DFT results

1. TiW4 (I4/mmm): r²SCAN bulk modulus 262 GPa
2. Ba4AgMo5O20 (P-1): r2SCAN+U bulk modulus 52 GPa